| crystal | symmetry | case | method | remark | result |
|---|---|---|---|---|---|
| the reaction CNH* → CN* + H* on Pt(111) | - | - | harmonic transition-state theory on optB88-vdW//rev-vdW-DF2 | the same calculation in rev-vdW-DF2 missed its lab check on barriers | log10 of the forward rate constant in s⁻¹ (200 °C) 1.2; log10 of the forward rate constant in s⁻¹ (300 °C) 3.1; log10 of the forward rate constant in s⁻¹ (400 °C) 4.5; log10 of the backward rate constant in s⁻¹ (300 °C, per site at unit coverages) 7.8 |
| aqueous Sc-O scission with HCl as the etching species (Sc(OH)2(H2O)-OSc(OH)2(H2O) cluster for Sc2O3) | - | microsolvated by 3 additional H2O, c(preassociated etchant) = 1 mol/L, entering ligand first adds to the metal center | LC-ωPBE-D3(BJ)/SMD//B3LYP-D4 | this method missed its lab check; includes the metal's uptake of water; the metal may hold too few waters; forms with a further bridge, which can be much lower, were left out | Gibbs energy of the reactant complex relative to the separated reactants (25 °C) -116.3 kJ/mol; Gibbs energy of the intermediate relative to the separated reactants (with the bond whole and a new group other than water on the metal, 25 °C) -126.3 kJ/mol; Gibbs energy of the second transition state relative to the separated reactants (Sc-O breaks, 25 °C) -82.8 kJ/mol; Gibbs energy of the product complex relative to the separated reactants (25 °C) -93.9 kJ/mol |
| alpha-quartz SiO2 | - | C_O–Li_i, M_tot = 1 μ_B at q = +2, M_tot = 2 μ_B at q = +1, metastable state at q = +2 | DD-r2SCAN | one charge is never the lowest (negative U); it has rearranged away from the named sites; the pair isn't bound at some charges; such values missed their lab check | vertical emission energy if radiative (electron capture at charge +2) 7.16 eV; vertical photoionization energy (electron release from charge +1) 10.12 eV; vertical emission energy if radiative (hole capture at charge +1) 0.46 eV; vertical photoionization energy (hole release from charge +2) 3.42 eV |
| an O vacancy with added H and F near the interface of amorphous HfO2 on amorphous SiO2 | - | 0.3 Å into the amorphous HfO2 from interface 1 | HISS | one site in one model; a metastable level in HSE06; the glass itself may hold the carrier; the same calculation in HSE06 missed its lab check | transition level above valence band of amorphous HfO2 (+2/+1) 5.42 eV; transition level above valence band of amorphous HfO2 (0/-1) 6.07 eV |
| beta-Si3N4 | P63/m, No. 176 | B_Si–Ge_Si, charge 0, spin 1/2, about Cs symmetry, nucleus: Si with 4 N at 1.73 to 1.76 Å, 3.22 Å from the atom with the most spin, mean of 2 alike | DD-PBE0 on HSE06 geometries | the isotropic part lacks core polarization | isotropic ²⁹Si hyperfine coupling a 4.42 MHz; axial ²⁹Si hyperfine coupling b (A∥ = a + 2b) -0.57 MHz |
| adsorbed N2 on Ir(111) (cyclopentadienyl precoverage 1.9 nm⁻²) | - | surface cell area 1.61 nm² | optB88-vdW//rev-vdW-DF2 | the same calculation in rev-vdW-DF2 missed its lab check on clean surfaces; the layer has a lower arrangement that the search missed | adsorption energy (negative if bound) -0.59 eV |
| the reaction Ru(acac)2(CO)2* + H* → Ru(acac)(CO)2* + Hacac* on Ru(10-11) | - | Hacac: acetylacetone (enol), acac: acetylacetonate | rev-vdW-DF2 | this method puts whole depositions too far uphill | reaction energy (each species adsorbed separately) -0.41 eV |
| hydroxylated wurtzite ZnO(0001), with 5.6 bridging OH per nm² | - | ordered monolayer of the aminosilane C14H16F17NSi (O-H* + R-SiMe2(NMe2) → O-SiMe2R* + HNMe2, R = 1H,1H,2H,2H-perfluorodecyl), surface density 2.77 molecules per nm², 1 in each cell | optB88-vdW on rev-vdW-DF2 geometries | this kind of calculation missed its lab check; the polar slab has an unscreened field; such changes were mostly too negative | change in work function on coating (the step in the vacuum level, with no band bending) 1.84 eV |
| an extra Bi atom in porous organosilicate glass (SiCOH) with two methyl groups to three Si | - | charge 0, mean over cells | PBEsol on r2SCAN geometries | not checked against measurements; the glass is a bond-switching model | barrier to migrate 10 Å from its lowest site 0.11 eV |
| Ge vacancy near the Al2O3/Ge(001) interface | - | 3.3 Å inside the Ge from Ge/Al2O3 interface 1 (top (001) face of Ge), site with 4 bonds to Ge | TASK | one site in one model; the defect moves or rebonds away from this site; its rebonding leaves an atom further out short of a bond; not converged with the cell's size; a charge may be bound only by the small cell; the same calculation in HSE06 missed its lab check | effective correlation energy U (charge -2) 0.45 eV |
| F-43m SiGe host with selenium incorporated at 3.12% of the silicon lattice positions (7.3×10²⁰ cm⁻³) | - | ordered alloy host, periodically repeated neutral impurities of -43m point symmetry, r2SCAN lattice of the dopant-free host, spin-orbit coupling not included | r2SCAN | not checked against measurements; its carriers are neither clearly free nor bound | energy of the conduction valley at L relative to the band edge (undoped host) 0.421 eV |
| amorphous indium-zinc oxide (1:1 In:Zn) | - | 90 O atoms, undefected host, quenched structure no. 6 | r2SCAN | not checked against measurements; a learned potential made the glass | standard deviation over atoms of the initial-state O 1s shift 0.29 eV; lowest initial-state O 1s binding-energy shift (relative to their mean) -0.81 eV; highest initial-state O 1s binding-energy shift (relative to their mean) 0.50 eV |
| Si(001) with an overlayer of HfO2 | - | O atom (bonded to 3 Hf at 2.01 to 2.25 Å; 0.4 Å from the defect's centre; 5.1 Å into the amorphous HfO2 from the interface) at an O vacancy (charge +2; 5.3 Å into the amorphous HfO2 from the interface) in a stack | HSE06 ΔSCF | atoms' shifts narrowly missed their lab check; one small model of the interface; includes a wider rearrangement of the stack; atoms move off their sites; the defect has rebonded away from its first site; not converged with the cell's size | core-level O 1s binding-energy shift (relative to the same atom without the defect) 0.71 eV |
| amorphous Y2Si2O7 | - | one N2 molecule, at one cell's lowest site, centred 2.47 Å from the nearest atom of the undisturbed glass, closest contact N to O 2.54 Å | rev-vdW-DF2 on r2SCAN+rVV10 geometries | not checked against measurements; a learned potential made the glass | solution energy (from the free gas, negative if bound) 0.37 eV |
| GaN(0001), with OH on three in four of the top Ga atoms and H2O on the rest | - | etch step *Ga + *OH + HF(g) + HF(g) → *Ga-F + HF(g) + H2O(g) (HF turning OH into H2O, with a second HF as the proton's relay), 1.05 nm² cell | r2SCAN+rVV10 | not checked against measurements; other bonds change too; the polar slab has an unscreened field; the surface is metastable, as it has a lower form | co-adsorption energy of both molecules before reaction (negative if bound) -1.37 eV |
| h-BN | P63/mmc, No. 194 | Cu_i defect | HSE06 | - | distance from the Cu atom to its nearest neighbour, N (charge +1) 1.97 Å; distance from the Cu atom to its nearest neighbour, N (charge 0) 1.97 Å; distance from the Cu atom to its nearest neighbour, B (charge -1) 2.12 Å |
| beta-Ga2O3 | C2/m, No. 12 | Li_Ga–Li_i, charge 0, spin 1/2, on the Ga site with 4 O at a mean 1.84 Å, about C1 symmetry, nucleus: Li with 3 O at 1.79 to 1.95 Å, 1 Li at 2.24 Å and 1 Ga at 2.49 Å, part of the defect, 3.14 Å from the atom with the most spin | HSE06 | a lower, rearranged state exists | isotropic ⁷Li hyperfine coupling a -0.04 MHz; axial ⁷Li hyperfine coupling b (A∥ = a + 2b) 0.77 MHz; net spin on the atom (in its Voronoi cell) 0.000 electrons |
| Si (Fd-3m) with Cd on 1.56% of the Si sites (7.7×10²⁰ cm⁻³) | - | periodic array of neutral dopants, at the undoped r2SCAN lattice, no spin-orbit coupling | TASK on r2SCAN geometries | not checked against measurements | calculated band gap of the undoped host 1.024 eV |
| IrO2 | P42/mnm | S trapped at a vacancy of Ir, S next to 3 O | r2SCAN | - | shortest S-O distance 1.60 Å; distance of S from the nearest ideal Ir site (a vacated one) 0.39 Å |
| OH-terminated m-ZrO2(-111) (4.5 bridging OH nm⁻²) | - | C atom (bonded to 2 F and C) of intact adsorbed hexafluorobutadiene, adsorbed at an areal density of 0.75/nm² | PBEsol ΔSCF on r2SCAN+rVV10 geometries | not checked against measurements | core-level C 1s binding-energy shift (relative to C bonded to 2 F and C in gaseous C4F6) -1.91 eV |
| diamond (100) surface, initially bare with (2×1) symmetric dimers, with 19.8 × 10¹⁴ Cl atoms/cm² adsorbed | - | reaction Cl(g) → Cl(surface), 1.01 nm² surface cell | HSE06//r2SCAN+rVV10 | r2SCAN+rVV10 missed its lab check on metals; a rebuilt layer, which a real surface needn't reach; r2SCAN+rVV10's magnetism here may be an artefact | mean reaction energy (from zero up to this coverage) -1.75 eV |
| single Cs atom on freestanding 1H-MoTe2 monolayer with an Te divacancy formed by removing the top and bottom Te atoms of one column | - | - | rev-vdW-DF2 on r2SCAN+rVV10 geometries | the same calculation in r2SCAN+rVV10 missed its lab check | binding energy (at its deepest site, against the free atom, positive if bound) 2.35 eV; energy relative to the free atom (at the transition state for passing through) 0.28 eV; energy relative to an adatom on the pristine sheet (at its deepest site) -0.95 eV; energy relative to an adatom on the pristine sheet (at the transition state for passing through) 1.67 eV |
| missing oxygen atom in amorphous In-Ga oxide with an In-to-Ga atomic ratio of 1:2 | - | N = 180 atoms, sample 4 | HSE06 (relaxed in HSE06) + transition-state theory with r2SCAN prefactors | a learned potential made the glass; not checked against measurements; corrected for the glass's own relaxation | activation energy of the defect's diffusivity (charge +2, 100 to 400 °C) 1.42 eV; log10 of the diffusivity's Arrhenius prefactor in cm²/s (charge +2, 100 to 400 °C) -0.7 |
| sapphire (Al2O3) | - | Cl_O–Ga_Al, charge +2, spin 1/2, about C1 symmetry, nucleus: Cl with 3 Al at 2.14 to 2.27 Å and 1 Ga at 2.33 Å, part of the defect, 2.76 Å from the atom with the most spin | HSE06 | the isotropic part lacks core polarization; in a test radical the isotropic part was over 25% off the all-electron value | principal ³⁵Cl hyperfine value (smallest in size) -2.05 MHz; principal ³⁵Cl hyperfine value (middle in size) -2.15 MHz; principal ³⁵Cl hyperfine value (largest in size) 3.26 MHz |